First-principles data

Calculations on RbBiV2O6 (space group I-42m, tetragonal) with WC yield a net magnetic moment of 0.07 μB per atom.

Calculations on InB3N3Sb (space group Cm) with r2SCAN meta-GGA yield a density of 3.918 g/cm³, a mean distance to the nearest neighbour of 1.727 Å, a lattice constant a of 12.88 Å, a lattice constant b of 2.584 Å, a lattice constant c of 10.05 Å and a β of the conventional cell of 127.9 °.

With HSE06 hybrid DFT, we obtain for HfAgSi2 (space group P4/nmm, tetragonal) a calculated band gap of 0.00 eV.

With DFT-LDA, we obtain for MnRuRhGe (space group F-43m, cubic) (biaxial ε∥ = -1%, (001) plane) an orbital moment of the most magnetic element of 0.043 μB, an energy relative to the unstrained cell of 2.591 meV/atom and a mean in-plane stress, positive in tension of -3.073 GPa.